{"compound": "CrFeNi3", "space_group": "No. 12", "method": "r2SCAN meta-GGA", "mean Bader charge (Cr) [e]": 0.61, "mean Bader charge (Fe) [e]": 0.38, "mean Bader charge (Ni) [e]": -0.33}
{"compound": "Ag6CrO8Si", "space_group": "No. 141", "method": "HSE06 hybrid DFT", "calculated least direct gap [eV]": 0.68, "calculated band gap with spin-orbit coupling [eV]": 0.67, "calculated least direct gap with spin-orbit coupling [eV]": 0.67}
{"compound": "Al4MnNi5", "space_group": "No. 123", "method": "r2SCAN meta-GGA", "states at the Fermi level [per eV per atom]": 0.45}
{"compound": "Pt2Rh3W3", "space_group": "No. 47", "method": "r2SCAN meta-GGA", "states at the Fermi level per eV per atom of its element (W 5d)": 0.62, "states at the Fermi level per eV per atom of its element (Rh 4d)": 0.59, "states at the Fermi level per eV per atom of its element (Pt 5d)": 0.34}
{"compound": "CrSe4Ti", "space_group": "No. 10", "method": "r2SCAN+rVV10", "elastic constant (C44) [GPa]": 13.9, "elastic constant (C55) [GPa]": 14.6, "elastic constant (C66) [GPa]": 35.5, "elastic constant (C15) [GPa]": -6.6, "elastic constant (C25) [GPa]": 5.7, "elastic constant (C35) [GPa]": 0.7}
{"compound": "CsO8PmSe2", "space_group": "No. 147", "method": "r2SCAN meta-GGA", "electron mass (in the ab plane) [m_e]": 0.60, "electron mass (along c) [m_e]": 0.70}
{"compound": "Ac6O12W", "space_group": "No. 148", "method": "r2SCAN meta-GGA", "electrons per atom (filled shells, Ac 6d)": 1.1, "band centre from the valence band top (filled shells, Ac 6d) [eV]": -1.80, "electrons per atom (filled shells, Ac 5f)": 0.4, "band centre from the valence band top (filled shells, Ac 5f) [eV]": -1.21, "electrons per atom (filled shells, W 5d)": 3.0, "band centre from the valence band top (filled shells, W 5d) [eV]": -3.91}
{"compound": "CsPrSiO4", "space_group": "P21/m", "method": "r2SCAN meta-GGA", "field gradient Vzz (Cs) [×10²¹ V/m²]": 7.75, "field gradient's asymmetry (Cs)": 0.13, "quadrupole coupling size (Cs) [MHz]": 0.643, "highest NQR line (Cs) [MHz]": 0.137, "field gradient Vzz (Si) [×10²¹ V/m²]": -1.86, "field gradient's asymmetry (Si)": 0.26}
{"compound": "Rb3Tl3CrBr8", "space_group": "C2/m", "method": "r2SCAN+U+rVV10", "field gradient Vzz (Cr) [×10²¹ V/m²]": -7.32, "field gradient's asymmetry (Cr)": 0.01, "quadrupole coupling size (Cr) [MHz]": 26.5, "highest NQR line (Cr) [MHz]": 13.3}
{"compound": "Ta3Ru2Rh", "space_group": "P4/mmm", "method": "r2SCAN meta-GGA", "interband ε2 (0.5 eV)": 51, "interband ε2 (0.75 eV)": 102, "interband ε2 (1 eV)": 42, "interband ε2 (1.25 eV)": 22, "interband ε2 (1.5 eV)": 20, "interband ε2 (2 eV)": 25}
{"compound": "AmF6K2", "space_group": "No. 71", "method": "r2SCAN meta-GGA", "sizes of spin moments (with spin-orbit coupling, Am) [μB]": 4.38}
{"compound": "Ir2NiO9Sr3", "space_group": "No. 164", "method": "r2SCAN+U", "calculated band gap [eV]": 0.00}